Calculated properties

Ba5 N6 Si2 [P212121, orthorhombic], N self-interstitial by HSE06 => (−3/−1) level relative to the valence band maximum 2.23 eV, (−3/−1) level's depth below the conduction band minimum 0.24 eV
beta-NaFeO2-type magnesium silicon nitride, N-site vacancy, site 4a at 0.11 0.16 0.42 by DD-RSH-CAM => (+2/+3) level relative to the valence band maximum 1.34 eV, (+2/+3) level's depth below the conduction band minimum 5.11 eV, (+1/+2) level relative to the valence band maximum 1.56 eV, (+1/+2) level's depth below the conduction band minimum 4.89 eV, (0/+1) level relative to the valence band maximum 4.34 eV, donor ionization energy (0/+1) 2.11 eV
hexagonal lanthanum oxide [P-3m1, trigonal], Sr–vacancy complex (Sr_La–V_La) by HSE06 (remark: Sr_La–v_La(+1) can rearrange into a lower defect; the host may rearrange around Sr_La–v_La(+1); a lower state of Sr_La–v_La(+1) may be missing; the host may rearrange around Sr_La–v_La(0)) => (0/+1) level relative to the valence band maximum 0.73 eV, donor ionization energy (0/+1) 4.58 eV
diamond cubic silicon, Pt–Zn complex (Pt_Si–Zn_Si) by HSE06 => acceptor ionization energy (−1/0) 0.94 eV, (−1/0) level's depth below the conduction band minimum 0.21 eV
valentinite (antimony trioxide), Al on the Sb site by r2SCAN with HSE06 band edges (remark: further charges may be stable) => (−2/0) level relative to the valence band maximum 2.68 eV, (−2/0) level's depth below the conduction band minimum 0.52 eV
phenacite-type germanium nitride, H at an interstitial site by r2SCAN with HSE06 band edges => (−1/+1) level relative to the valence band maximum 3.17 eV, (−1/+1) level's depth below the conduction band minimum 0.53 eV
Cs1 S4 Si1 Sm1 [P212121, orthorhombic], H at an interstitial site by r2SCAN+rVV10 with HSE06 band edges (remark: 4f levels left out) => (−1/+1) level relative to the valence band maximum 2.44 eV, (−1/+1) level's depth below the conduction band minimum 1.38 eV
Cu1 Dy3 Ge1 Se7 [P63, hexagonal], Ni on the Cu site by HSE06 (remark: 4f levels left out) => (0/+1) level relative to the valence band maximum 0.95 eV, donor ionization energy (0/+1) 1.09 eV, acceptor ionization energy (−1/0) 1.94 eV, (−1/0) level's depth below the conduction band minimum 0.10 eV